Calculated properties

When an isolated pair of neutral Rh and Pt atoms (lowest electronic state found) is calculated with scalar-relativistic r2SCAN, the highest occupied orbital energy (0.4 Å apart) is -4.42 eV, the highest occupied orbital energy (0.45 Å apart) is -3.89 eV, the highest occupied orbital energy (0.5 Å apart) is -4.70 eV, the highest occupied orbital energy (0.6 Å apart) is -4.68 eV, the highest occupied orbital energy (0.7 Å apart) is -4.91 eV and the highest occupied orbital energy (0.8 Å apart) is -4.92 eV.

We ran scalar-relativistic r2SCAN on an isolated pair of neutral Ti and Tc atoms (lowest electronic state found) and found that its highest occupied orbital energy (0.6 Å apart) is -2.29 eV, its highest occupied orbital energy (0.7 Å apart) is -2.97 eV, its highest occupied orbital energy (0.8 Å apart) is -3.22 eV, its highest occupied orbital energy (0.9 Å apart) is -3.14 eV, its highest occupied orbital energy (1 Å apart) is -3.05 eV and its highest occupied orbital energy (1.1 Å apart) is -2.98 eV.

We ran scalar-relativistic r2SCAN on a single gas-phase pair of neutral Rh atoms (lowest electronic state found) and found that its highest occupied orbital energy (0.35 Å apart) is -4.45 eV, its highest occupied orbital energy (0.4 Å apart) is -4.88 eV, its highest occupied orbital energy (0.45 Å apart) is -4.74 eV, its highest occupied orbital energy (0.5 Å apart) is -4.61 eV, its highest occupied orbital energy (0.6 Å apart) is -4.78 eV and its highest occupied orbital energy (0.7 Å apart) is -4.14 eV.

When an isolated pair of neutral Zn and I atoms (lowest electronic state found) is calculated with scalar-relativistic r2SCAN, the highest occupied orbital energy (2.2 Å apart) is -5.42 eV and the highest occupied orbital energy (2.4 Å apart) is -5.73 eV.

We ran scalar-relativistic r2SCAN on a single gas-phase pair of neutral P and Hg atoms (lowest electronic state found) and found that its highest occupied orbital energy (2 Å apart) is -4.82 eV, its highest occupied orbital energy (2.2 Å apart) is -4.77 eV, its highest occupied orbital energy (2.4 Å apart) is -5.02 eV and its highest occupied orbital energy (2.6 Å apart) is -5.26 eV.

We ran scalar-relativistic r2SCAN on a single gas-phase pair of neutral Nb and Pd atoms (lowest electronic state found) and found that its highest occupied orbital energy (1.3 Å apart) is -3.62 eV, its highest occupied orbital energy (1.4 Å apart) is -3.67 eV, its highest occupied orbital energy (1.5 Å apart) is -3.72 eV, its highest occupied orbital energy (1.6 Å apart) is -3.75 eV, its highest occupied orbital energy (1.8 Å apart) is -3.79 eV and its highest occupied orbital energy (2 Å apart) is -3.79 eV.

When an isolated pair of neutral H and Se atoms (lowest electronic state found) is calculated with scalar-relativistic r2SCAN, the highest occupied orbital energy (0.25 Å apart) is -7.32 eV, the highest occupied orbital energy (0.3 Å apart) is -7.30 eV, the highest occupied orbital energy (0.35 Å apart) is -7.26 eV, the highest occupied orbital energy (0.4 Å apart) is -7.18 eV, the highest occupied orbital energy (0.45 Å apart) is -7.06 eV and the highest occupied orbital energy (0.5 Å apart) is -6.93 eV.

When a single gas-phase pair of neutral Xe and Ta atoms (lowest electronic state found) is calculated with scalar-relativistic r2SCAN, the highest occupied orbital energy (1.5 Å apart) is -3.60 eV, the highest occupied orbital energy (1.6 Å apart) is -3.54 eV, the highest occupied orbital energy (1.8 Å apart) is -3.44 eV, the highest occupied orbital energy (2 Å apart) is -3.35 eV, the highest occupied orbital energy (2.2 Å apart) is -3.11 eV and the highest occupied orbital energy (2.4 Å apart) is -3.00 eV.

We ran scalar-relativistic r2SCAN on an isolated pair of neutral Ni and In atoms (lowest electronic state found) and found that its highest occupied orbital energy (0.3 Å apart) is -3.44 eV, its highest occupied orbital energy (0.35 Å apart) is -3.28 eV, its highest occupied orbital energy (0.4 Å apart) is -6.27 eV, its highest occupied orbital energy (0.45 Å apart) is -5.97 eV, its highest occupied orbital energy (0.5 Å apart) is -5.18 eV and its highest occupied orbital energy (0.6 Å apart) is -4.31 eV.

We ran scalar-relativistic r2SCAN on a single gas-phase pair of neutral Be and Ni atoms (lowest electronic state found) and found that its highest occupied orbital energy (0.35 Å apart) is -3.67 eV, its highest occupied orbital energy (0.4 Å apart) is -3.63 eV, its highest occupied orbital energy (0.45 Å apart) is -3.58 eV, its highest occupied orbital energy (0.5 Å apart) is -3.52 eV, its highest occupied orbital energy (0.6 Å apart) is -3.43 eV and its highest occupied orbital energy (0.7 Å apart) is -3.70 eV.

We ran scalar-relativistic r2SCAN on a single gas-phase pair of neutral Mn and Ru atoms (lowest electronic state found) and found that its highest occupied orbital energy (1.2 Å apart) is -3.67 eV, its highest occupied orbital energy (1.3 Å apart) is -3.72 eV, its highest occupied orbital energy (1.4 Å apart) is -2.40 eV, its highest occupied orbital energy (1.5 Å apart) is -2.67 eV, its highest occupied orbital energy (1.6 Å apart) is -3.41 eV and its highest occupied orbital energy (1.8 Å apart) is -3.94 eV.

We ran scalar-relativistic r2SCAN on an isolated pair of neutral Rb and Tc atoms (lowest electronic state found) and found that its highest occupied orbital energy (0.3 Å apart) is -4.49 eV, its highest occupied orbital energy (0.4 Å apart) is -1.18 eV, its highest occupied orbital energy (0.45 Å apart) is -5.60 eV, its highest occupied orbital energy (0.5 Å apart) is -6.32 eV, its highest occupied orbital energy (0.6 Å apart) is -5.87 eV and its highest occupied orbital energy (0.7 Å apart) is -6.08 eV.

When a single gas-phase pair of neutral Cl and Mo atoms (lowest electronic state found) is calculated with scalar-relativistic r2SCAN, the highest occupied orbital energy (0.25 Å apart) is -4.27 eV, the highest occupied orbital energy (0.3 Å apart) is -4.77 eV, the highest occupied orbital energy (0.35 Å apart) is -5.02 eV, the highest occupied orbital energy (0.4 Å apart) is -4.35 eV, the highest occupied orbital energy (0.45 Å apart) is -4.30 eV and the highest occupied orbital energy (0.5 Å apart) is -4.50 eV.

When a single gas-phase pair of neutral Mo and In atoms (lowest electronic state found) is calculated with scalar-relativistic r2SCAN, the highest occupied orbital energy (1.4 Å apart) is -4.01 eV, the highest occupied orbital energy (1.5 Å apart) is -4.52 eV, the highest occupied orbital energy (1.6 Å apart) is -4.40 eV, the highest occupied orbital energy (1.8 Å apart) is -4.03 eV, the highest occupied orbital energy (2 Å apart) is -4.12 eV and the highest occupied orbital energy (2.2 Å apart) is -3.78 eV.

When an isolated pair of neutral Cl and Lu atoms (lowest electronic state found) is calculated with scalar-relativistic r2SCAN, the highest occupied orbital energy (1.3 Å apart) is -4.10 eV, the highest occupied orbital energy (1.4 Å apart) is -3.96 eV, the highest occupied orbital energy (1.5 Å apart) is -3.89 eV, the highest occupied orbital energy (1.6 Å apart) is -3.90 eV, the highest occupied orbital energy (1.8 Å apart) is -4.04 eV and the highest occupied orbital energy (2 Å apart) is -4.24 eV.

We ran scalar-relativistic r2SCAN on an isolated pair of neutral H and Mn atoms (lowest electronic state found) and found that its highest occupied orbital energy (1.2 Å apart) is -4.12 eV and its highest occupied orbital energy (1.3 Å apart) is -4.09 eV.

When an isolated pair of neutral Nb and Ag atoms (lowest electronic state found) is calculated with scalar-relativistic r2SCAN, the highest occupied orbital energy (2.2 Å apart) is -3.84 eV and the highest occupied orbital energy (2.4 Å apart) is -3.85 eV.

We ran scalar-relativistic r2SCAN on a single gas-phase pair of neutral V and Rb atoms (lowest electronic state found) and found that its highest occupied orbital energy (0.25 Å apart) is -2.59 eV, its highest occupied orbital energy (0.3 Å apart) is -4.05 eV, its highest occupied orbital energy (0.35 Å apart) is -3.28 eV, its highest occupied orbital energy (0.4 Å apart) is -3.43 eV, its highest occupied orbital energy (0.45 Å apart) is -3.22 eV and its highest occupied orbital energy (0.5 Å apart) is -3.36 eV.

When a single gas-phase pair of neutral In and Cs atoms (lowest electronic state found) is calculated with scalar-relativistic r2SCAN, the highest occupied orbital energy (2.4 Å apart) is -2.77 eV, the highest occupied orbital energy (2.6 Å apart) is -2.65 eV, the highest occupied orbital energy (2.8 Å apart) is -2.54 eV and the highest occupied orbital energy (3 Å apart) is -2.44 eV.

We ran scalar-relativistic r2SCAN on a single gas-phase pair of neutral Br and Sb atoms (lowest electronic state found) and found that its highest occupied orbital energy (2.2 Å apart) is -5.14 eV and its highest occupied orbital energy (2.4 Å apart) is -5.48 eV.

We ran scalar-relativistic r2SCAN on a single gas-phase pair of neutral K and Tl atoms (lowest electronic state found) and found that its highest occupied orbital energy (1.3 Å apart) is -3.57 eV, its highest occupied orbital energy (1.4 Å apart) is -3.42 eV, its highest occupied orbital energy (1.5 Å apart) is -3.28 eV, its highest occupied orbital energy (1.6 Å apart) is -3.15 eV, its highest occupied orbital energy (1.8 Å apart) is -2.95 eV and its highest occupied orbital energy (2 Å apart) is -2.82 eV.

When an isolated pair of neutral O and Ta atoms (lowest electronic state found) is calculated with scalar-relativistic r2SCAN, the highest occupied orbital energy (0.5 Å apart) is -3.72 eV, the highest occupied orbital energy (0.6 Å apart) is -4.09 eV, the highest occupied orbital energy (0.7 Å apart) is -2.87 eV, the highest occupied orbital energy (0.8 Å apart) is -3.20 eV, the highest occupied orbital energy (0.9 Å apart) is -3.51 eV and the highest occupied orbital energy (1 Å apart) is -3.36 eV.

We ran scalar-relativistic r2SCAN on a single gas-phase pair of neutral Al and La atoms (lowest electronic state found) and found that its highest occupied orbital energy (0.6 Å apart) is -3.62 eV, its highest occupied orbital energy (0.7 Å apart) is -4.30 eV, its highest occupied orbital energy (0.8 Å apart) is -3.91 eV, its highest occupied orbital energy (0.9 Å apart) is -3.73 eV, its highest occupied orbital energy (1 Å apart) is -3.86 eV and its highest occupied orbital energy (1.1 Å apart) is -4.06 eV.

We ran scalar-relativistic r2SCAN on an isolated pair of neutral Be and Y atoms (lowest electronic state found) and found that its highest occupied orbital energy (1.4 Å apart) is -4.15 eV, its highest occupied orbital energy (1.5 Å apart) is -4.03 eV, its highest occupied orbital energy (1.6 Å apart) is -3.76 eV, its highest occupied orbital energy (1.8 Å apart) is -3.11 eV, its highest occupied orbital energy (2 Å apart) is -3.52 eV and its highest occupied orbital energy (2.2 Å apart) is -3.65 eV.

We ran scalar-relativistic r2SCAN on a single gas-phase pair of neutral Ar and Ge atoms (lowest electronic state found) and found that its highest occupied orbital energy (1.1 Å apart) is -3.39 eV, its highest occupied orbital energy (1.2 Å apart) is -3.44 eV, its highest occupied orbital energy (1.3 Å apart) is -3.51 eV, its highest occupied orbital energy (1.4 Å apart) is -3.58 eV, its highest occupied orbital energy (1.5 Å apart) is -3.66 eV and its highest occupied orbital energy (1.6 Å apart) is -3.74 eV.

When a single gas-phase pair of neutral Nb and La atoms (lowest electronic state found) is calculated with scalar-relativistic r2SCAN, the highest occupied orbital energy (0.35 Å apart) is -3.65 eV, the highest occupied orbital energy (0.4 Å apart) is -4.35 eV, the highest occupied orbital energy (0.45 Å apart) is -3.75 eV, the highest occupied orbital energy (0.5 Å apart) is -4.54 eV, the highest occupied orbital energy (0.6 Å apart) is -3.09 eV and the highest occupied orbital energy (0.7 Å apart) is -3.77 eV.

We ran scalar-relativistic r2SCAN on a single gas-phase pair of neutral Cd and Re atoms (lowest electronic state found) and found that its highest occupied orbital energy (0.4 Å apart) is -5.02 eV, its highest occupied orbital energy (0.45 Å apart) is -4.94 eV, its highest occupied orbital energy (0.5 Å apart) is -4.83 eV, its highest occupied orbital energy (0.6 Å apart) is -5.17 eV, its highest occupied orbital energy (0.7 Å apart) is -4.87 eV and its highest occupied orbital energy (0.8 Å apart) is -4.75 eV.

We ran scalar-relativistic r2SCAN on a single gas-phase pair of neutral As and Br atoms (lowest electronic state found) and found that its highest occupied orbital energy (1.2 Å apart) is -3.50 eV, its highest occupied orbital energy (1.3 Å apart) is -3.66 eV, its highest occupied orbital energy (1.4 Å apart) is -3.85 eV, its highest occupied orbital energy (1.5 Å apart) is -4.06 eV, its highest occupied orbital energy (1.6 Å apart) is -4.29 eV and its highest occupied orbital energy (1.8 Å apart) is -4.76 eV.

We ran scalar-relativistic r2SCAN on a single gas-phase pair of neutral Ca and Cr atoms (lowest electronic state found) and found that its highest occupied orbital energy (0.2 Å apart) is -7.76 eV, its highest occupied orbital energy (0.25 Å apart) is -6.72 eV, its highest occupied orbital energy (0.3 Å apart) is -5.85 eV, its highest occupied orbital energy (0.35 Å apart) is -4.17 eV, its highest occupied orbital energy (0.4 Å apart) is -4.02 eV and its highest occupied orbital energy (0.45 Å apart) is -4.01 eV.

When a single gas-phase pair of neutral P and S atoms (lowest electronic state found) is calculated with scalar-relativistic r2SCAN, the highest occupied orbital energy (0.125 Å apart) is -2.89 eV, the highest occupied orbital energy (0.15 Å apart) is -2.69 eV, the highest occupied orbital energy (0.2 Å apart) is -2.10 eV, the highest occupied orbital energy (0.25 Å apart) is -5.67 eV, the highest occupied orbital energy (0.3 Å apart) is -7.59 eV and the highest occupied orbital energy (0.35 Å apart) is -8.10 eV.

We ran scalar-relativistic r2SCAN on an isolated pair of neutral Sn and Ir atoms (lowest electronic state found) and found that its highest occupied orbital energy (0.4 Å apart) is -5.29 eV, its highest occupied orbital energy (0.45 Å apart) is -5.75 eV, its highest occupied orbital energy (0.5 Å apart) is -5.81 eV, its highest occupied orbital energy (0.6 Å apart) is -2.84 eV, its highest occupied orbital energy (0.7 Å apart) is -2.54 eV and its highest occupied orbital energy (0.8 Å apart) is -3.35 eV.

When a single gas-phase pair of neutral Ca and Ge atoms (lowest electronic state found) is calculated with scalar-relativistic r2SCAN, the highest occupied orbital energy (1.1 Å apart) is -3.73 eV, the highest occupied orbital energy (1.2 Å apart) is -3.69 eV, the highest occupied orbital energy (1.3 Å apart) is -3.64 eV, the highest occupied orbital energy (1.4 Å apart) is -3.56 eV, the highest occupied orbital energy (1.5 Å apart) is -3.47 eV and the highest occupied orbital energy (1.6 Å apart) is -3.37 eV.